Ca2AuGe2 (C2/m), Sr_Ca defect (11-fold site), substitution level 1/12 by r²SCAN+SOC (remark: doubtful: it includes the strain energy of another functional's geometry) -> substitutional energy 0.2 eV
WPt3Ni (C2/c), (001)-oriented surface, 8.8 Å thin film by SevenNet-0 (machine-learned potential) -> specific surface energy 1.6 J m-2
Zr5Sb3As (P63/mcm), Pb substituting for Sb, 1 in 12 by r²SCAN -> mean density of states in a window of roughly ±0.4 eV centred on EF 0.521 states/eV per atom
SrMg2Pd (Cmcm), neutral H interstitial, 32-atom cell, from the pure elements by HSE06 (remark: doubtful: it includes the strain energy of another functional's geometry) -> E_form -0.4 eV
Mn6BGe2 (P-62m), neutral Vac_Mn defect (14-fold site), supercell size: 27 atoms by r²SCAN -> mean density of states in a window of roughly ±0.4 eV centred on EF 0.519 states/eV per atom, spin polarisation in the vicinity of the Fermi level -43.99 %, net spin magnetisation per cell 54.05 μB, largest local spin magnetic moment μ_spin 3.539 μB
Rh3Co7 (Amm2) by r²SCAN -> V/N 12 A^3/atom
CdZn4SeTe4 (R3m) by Stillinger-Weber (force field) -> bulk modulus 54 GPa
Sc3CoIn3Ge2 (P-62m), (10-10)-oriented surface, 12.1 Å thin film by LDA -> mean density of states in a window of roughly ±0.2 eV centred on EF 0.563 states/eV per atom
HfNbMn2 (Fm-3m), (110)-oriented surface, 6.5 Å thin film by HISS (remark: doubtful) -> electron work function 4.3 eV
VSe2, I substituting for Se in a sheet, 4.17% I by HLE16 -> net spin magnetisation per cell 13 μB, largest local spin magnetic moment μ_spin 2.285 μB
B2 IrAl (Pm-3m), Zr substituting for Ir, 1 in 16 by rev-vdW-DF2 (remark: doubtful: it includes the strain energy of another functional's geometry) -> substitutional energy 2.8 eV
K2CaSnO4 (P2/m), neutral Vac_Sn defect, 32-site supercell, all Δμ = 0 relative to the elemental phases by r²SCAN -> E_form 10.4 eV
La2Rh4AgAs3 (C222), Pd_Rh defect (site 2 of 3), substitution level 1/12 by r²SCAN+SOC (remark: doubtful: it includes the strain energy of another functional's geometry) -> substitutional energy 0.4 eV
ScSH (P-6m2) by PBEsol -> V/N 12 A^3/atom
PbCd5S2Se4 (Cm), neutral Vac_Se defect (site 2 of 4), 36-site supercell, all Δμ = 0 relative to the elemental phases by SG4 (remark: doubtful: it includes the strain energy of another functional's geometry) -> E_form 3.0 eV
AsSe2 (C2/m), freestanding sheet, 1-layer-thick film by PBEsol+D3 -> ionization energy 5.0 eV
HfNb2Mo3 (P4/mmm), Sc_Nb defect, substitution level 1/8 by SevenNet-0 (machine-learned potential) -> substitutional energy 0.3 eV
cubic perovskite BaFeO3, Co_Fe defect, substitution level 1/7 by HSE06 -> mean density of states in a window of roughly ±0.4 eV centred on EF 0.072 states/eV per atom, spin polarisation in the vicinity of the Fermi level 96.87 %, net spin magnetisation per cell 25 μB, largest local spin magnetic moment μ_spin 3.485 μB
Pt8Ge (I4/mmm), (001)-oriented surface, 7.9 Å thin film by HSE06 (remark: doubtful: it includes the strain energy of another functional's geometry) -> specific surface energy 1.8 J m-2
Ge8S3SeTe4 (Cm), Sb_Ge defect (site 6 of 8), doped with 4.17% antimony by PBEsol (remark: doubtful: the k-mesh, or the interpolation on it, may be too coarse) -> avg. dopant–NN distance (3 neighbors) 2.641 Å, ΔV_atom/V_atom 1.121 %
Ta4InC2As (P-6m2), neutral Vac_In defect, supercell size: 32 atoms by PBEsol -> mean density of states in a window of roughly ±0.4 eV centred on EF 0.379 states/eV per atom
Pt8PdAl2 (C2/m), (001) surface, 11.9 Å film by r²SCAN+SOC -> electron work function 4.9 eV
Au3Bi3In2 (Pmmm) by r²SCAN -> computed band gap 0.0 eV
La2IrAu3Al4 (P-4m2), neutral Ir_Al defect (site 1 of 3), 30-site supercell, all Δμ = 0 relative to the elemental phases by r²SCAN -> E_form 1.7 eV
Pd5AuAl6 (P2/m), neutral Vac_Al defect (next to 6 Al, 2 Au and 6 Pd), supercell size: 24 atoms by HSE06 -> mean density of states in a window of roughly ±0.4 eV centred on EF 0.267 states/eV per atom
PtPd3 (I4/mmm), neutral H_i defect, supercell size: 32 atoms by r²SCAN -> mean density of states in a window of roughly ±0.4 eV centred on EF 1.551 states/eV per atom
Hf10MoWCu4 (Cmmm) by MACE-MPA-0 (machine-learned potential) (remark: doubtful: it relaxed to a cell whose proportions differ from the given one's by over 8%) -> formation energy per atom 0.0 eV per atom
BaFeP (P4/nmm), (100) surface, 5.7 Å film by r²SCAN -> specific surface energy 0.8 J m-2
Cs2PoAt6 (Fm-3m) by r²SCAN -> V/N 51 A^3/atom
Ga8Te3Se5 (Cm), freestanding sheet, layer count 2 by r²SCAN+D3(BJ) (remark: doubtful) -> ionization energy 5.7 eV
BeZn2Te3 (Imm2), (100)-oriented surface, 8.4 Å thin film by HSE06 -> ionization energy 5.8 eV
AuAg2In (P4/mmm) by OFR2 -> mean density of states in a window of roughly ±0.4 eV centred on EF 0.322 states/eV per atom